Calculated properties

Ba6NO3F2 (C2/m, monoclinic), point defect K_Ba (site 2 of 2), substituted fraction x = 1/18; r2SCAN meta-GGA; DOS within ~0.4 eV of EF 0.161 states/eV per atom
Fe3Co5 (P3m1, trigonal), point defect Au_Co (site 1 of 5), 20% Au substitution; TASK; DOS within ~0.4 eV of EF 0.829 states/eV per atom; electron spin polarization in an energy window around EF -70.17 %; maximum spin magnetic moment on a single atom 3.070 Bohr magnetons
MoPd3 (10-10) (R-3m, rhombohedral), film thickness 7.9 Å; r2SCAN+rVV10+SOC; WF 4.76 eV
MgY3Ir2RhZn2 (Amm2, orthorhombic), neutral point defect Rh_Y (site 1 of 2), 36-atom simulation cell, with respect to the elemental phases; r2SCAN meta-GGA; energy of formation 2.67 eV
L12 FePd3, point defect Bi_Pd, substituted fraction x = 1/24; r2SCAN meta-GGA; DOS within ~0.4 eV of EF 0.730 states/eV per atom; electron spin polarization in an energy window around EF -54.61 %; maximum spin magnetic moment on a single atom 3.641 Bohr magnetons
FeIr2Ni8 (C2/m), (100) surface, 12.3 Å film; BLYP (remark: doubtful: it includes the strain energy of another functional's geometry); γ_surf 2.32 J/m^2
LaScTiIr2 (I-4m2), Hf substituting for Sc, 1 in 5; r2SCAN+SOC (remark: doubtful: the average over energy may be far from the value at the Fermi level itself, and can even change the other way); DOS within ~0.4 eV of EF 0.834 states/eV per atom
WIr5Al4 (110) (P4/mmm, tetragonal), film thickness 6.2 Å; r2SCAN meta-GGA; ⟨dNN⟩ 2.555 angstrom; vertical distance between the film's topmost and bottommost nuclei 4.477 angstrom; minimum distance between any two atoms 2.504 angstrom
Ti3Pt3Ge2Si (Imm2, orthorhombic), neutral point defect Ge_Ti (site 1 of 2), 36-atom supercell; r2SCAN0; computed largest gap near EF 1.585 eV; computed energy separation between the highest filled and lowest empty states 1.585 eV
PtNi5Sn2 (I4/mmm), Pb substituting for Sn, 1 in 8; HSE06 hybrid DFT (remark: doubtful: it includes the strain energy of another functional's geometry); energy of substitution 1.21 eV
CuTi2O5 (C2/c, monoclinic), neutral point defect v_Cu, 32-atom simulation cell, with respect to the elemental phases; HSE06 hybrid DFT (remark: doubtful: it includes the strain energy of another functional's geometry); energy of formation 4.45 eV
Ti6C5F (C2/m, monoclinic); r2SCAN meta-GGA; lattice parameter along the a axis 5.362 angstrom; b lattice parameter 9.260 angstrom; length of lattice vector c 5.344 angstrom